Simulation summary

Crystal & Symmetry & Case & Theory & Result \\
\hline
orthorhombic PdMg2O3 & Immm & under +4.5% shear between [100] and [010] & DFT (r2SCAN) & avg. NN distance rNN 2.088 Å; shortest center-to-vertex distance in the O coordination polyhedron 2.057 Å; longest center-to-vertex distance in the O coordination polyhedron 2.281 Å \\
orthorhombic CrVCaB6 & Imm2 & ε_biax = +1.6% in the (001) plane, all other strains zero & DFT (r2SCAN) & avg. NN distance rNN 1.977 Å; shortest center-to-vertex distance in the V coordination polyhedron 2.180 Å; longest center-to-vertex distance in the V coordination polyhedron 2.258 Å \\
trigonal Zn3Be3S4Te2 & P3m1 & ε_biax = +1.5% in the (0001) plane, all other strains zero & hybrid DFT (HSE06) & avg. NN distance rNN 2.272 Å; shortest center-to-vertex distance in the Zn coordination polyhedron 2.352 Å; longest center-to-vertex distance in the Zn coordination polyhedron 2.656 Å \\
rhombohedral MoVS2Te2 & R3m & at the lattice parameters of WMoS2Te2 & r²SCAN+D3(BJ) & avg. NN distance rNN 2.491 Å; V-site bond length averaged over the 6 nearest neighbours 2.521 Å \\
rhombohedral Ga7P5Sb2 & R3m & at the lattice parameters of In7P5Sb2 & DFT (r2SCAN) & avg. NN distance rNN 2.558 Å; Ga-site bond length averaged over the 4 nearest neighbours 2.641 Å \\
FeB4 & Pnnm & +3% uniaxial strain along [010], other dimensions held & DFT (r2SCAN) & avg. NN distance rNN 1.784 Å; shortest center-to-vertex distance in the Fe coordination polyhedron 2.014 Å; longest center-to-vertex distance in the Fe coordination polyhedron 2.231 Å \\
cubic molybdenum dioxide & Pa-3 & under +2.4% shear between [001] and [110] & DFT (r2SCAN) & avg. NN distance rNN 2.035 Å; shortest center-to-vertex distance in the Mo coordination polyhedron 2.029 Å; longest center-to-vertex distance in the Mo coordination polyhedron 2.065 Å \\
rhombohedral TmCsO2 & R-3m & at the lattice parameters of RbTmO2 & DFT (PBEsol) & avg. NN distance rNN 2.413 Å; Cs-site bond length averaged over the 6 nearest neighbours 2.907 Å \\
LiAg2PCl6 & R3 & -3% biaxial strain in the (0001) plane, other dimensions held & HSE06+D3 & avg. NN distance rNN 2.177 Å; shortest center-to-vertex distance in the Cl coordination polyhedron 2.019 Å; longest center-to-vertex distance in the Cl coordination polyhedron 2.545 Å \\
cubic SnCr4S8 & F-43m & up-up-down-down spin configuration & DFT (PBEsol) & avg. NN distance rNN 2.366 Å \\
Cs3InBr6 & Fm-3m & on the lattice of Cs3BiBr6 & DFT (r2SCAN) & avg. NN distance rNN 3.131 Å; In-site bond length averaged over the 6 nearest neighbours 2.710 Å \\
trigonal Ge6SSe3Te2 & P3m1 & ε_biax = +3% in the (0001) plane, all other strains zero & hybrid DFT (HSE06) & avg. NN distance rNN 2.718 Å; shortest center-to-vertex distance in the Ge coordination polyhedron 2.620 Å \\
orthorhombic ordered Hf0.5Ti1.5N & Imma & at the lattice parameters of Ti3VN2 & DFT (PBEsol) & avg. NN distance rNN 2.001 Å; Hf-site bond length averaged over the 3 nearest neighbours 2.057 Å \\
monoclinic Al4In2N3Sb3 & Cm & at the lattice parameters of In2Al4N3As3 & DFT (r2SCAN) & avg. NN distance rNN 2.141 Å; Sb-site bond length averaged over the 4 nearest neighbours 2.669 Å \\
orthorhombic Pt4Ir3 & Imm2 & at the lattice parameters of Ir3Co4 & DFT (r2SCAN) & avg. NN distance rNN 2.578 Å; Pt-site bond length averaged over the 12 nearest neighbours 2.609 Å \\
orthorhombic Ag2LaSrSi2 & Pmma & at the lattice parameters of SrLaZn2Si2 & DFT (r2SCAN) & avg. NN distance rNN 2.717 Å; Ag-site bond length averaged over the 3 nearest neighbours 2.442 Å \\
orthorhombic PtNi5Co4 & Amm2 & under +1.8% shear between [100] and [001] & DFT (PBEsol) & avg. NN distance rNN 2.441 Å; shortest center-to-vertex distance in the Pt coordination polyhedron 2.480 Å; longest center-to-vertex distance in the Pt coordination polyhedron 2.603 Å \\
Sb5Ga2P6As & R3m & on the lattice of In5Ga2P6As & DFT (PBEsol) & avg. NN distance rNN 2.608 Å; Sb-site bond length averaged over the 4 nearest neighbours 2.703 Å \\
tetragonal GaRu2La2Si & P4mm & at the lattice parameters of La2Ru2SnSi & DFT (r2SCAN) & avg. NN distance rNN 2.675 Å; Ga-site bond length averaged over the 4 nearest neighbours 2.569 Å \\
rhombohedral ordered SnTe0.25S1.75 & R3m & at the lattice parameters of Mo4TeS7 & r²SCAN+rVV10 & avg. NN distance rNN 2.410 Å; Sn-site bond length averaged over the 6 nearest neighbours 2.774 Å \\
tetragonal Al3Ir2Mn & P4/mmm & ε_biax = -3.6% in the (110) plane, all other strains zero & DFT (PBEsol) & avg. NN distance rNN 2.455 Å; shortest center-to-vertex distance in the Al coordination polyhedron 2.419 Å; longest center-to-vertex distance in the Al coordination polyhedron 2.977 Å \\
rhombohedral W3MoPb6O18 & R3 & at the lattice parameters of Ba6MoW3O18 & DFT (r2SCAN) & avg. NN distance rNN 1.988 Å; Pb-site bond length averaged over the 12 nearest neighbours 3.001 Å \\
cubic SnAu4Sc & F-43m & at the lattice parameters of ScCu4Sn & DFT (r2SCAN) & avg. NN distance rNN 2.634 Å; Au-site bond length averaged over the 6 nearest neighbours 2.493 Å \\
FeCo2PtN & P4/mmm & +2% biaxial strain in the (001) plane, other dimensions held & DFT (PBEsol) & avg. NN distance rNN 2.065 Å; shortest center-to-vertex distance in the Fe coordination polyhedron 1.910 Å; longest center-to-vertex distance in the Fe coordination polyhedron 1.910 Å \\
rock-salt cadmium telluride & - & ε_biax = +1.5% in the (111) plane, all other strains zero & DFT (r2SCAN) & avg. NN distance rNN 3.073 Å; shortest center-to-vertex distance in the Cd coordination polyhedron 3.073 Å; longest center-to-vertex distance in the Cd coordination polyhedron 3.073 Å \\
orthorhombic Mo5Hf & Cmmm & at the lattice parameters of TiMo5 & DFT (r2SCAN) & avg. NN distance rNN 2.700 Å; Hf-site bond length averaged over the 8 nearest neighbours 2.751 Å \\
Cu9Hg2Ge & P4/mmm & on the lattice of Cu9Zn2Ge & DFT (r2SCAN) & avg. NN distance rNN 2.527 Å; Hg-site bond length averaged over the 12 nearest neighbours 2.605 Å \\
orthorhombic Nb2CaKO6 & Cmmm & under +4.5% shear between [010] and [001] & DFT (r2SCAN) & avg. NN distance rNN 2.127 Å; shortest center-to-vertex distance in the Ca coordination polyhedron 2.604 Å; longest center-to-vertex distance in the Ca coordination polyhedron 3.030 Å \\
tetragonal Ag2ScO4 & I4_1/a & at the lattice parameters of ScCu2O4 & DFT (r2SCAN) & avg. NN distance rNN 2.012 Å; Ag-site bond length averaged over the 4 nearest neighbours 1.996 Å \\
tetragonal PbAg8 & I4/mmm & at the lattice parameters of Ag8Ga & DFT (r2SCAN) & avg. NN distance rNN 2.814 Å; Pb-site bond length averaged over the 12 nearest neighbours 2.940 Å \\
Y2Cu2Se & P-6m2 & on the lattice of Y2Cu2Te & DFT (r2SCAN) & avg. NN distance rNN 2.800 Å; Se-site bond length averaged over the 6 nearest neighbours 3.116 Å \\
SrCa2Ga4O9 & R32 & on the lattice of SrCa2In4O9 & DFT (r2SCAN) & avg. NN distance rNN 2.182 Å; Ga-site bond length averaged over the 6 nearest neighbours 2.137 Å \\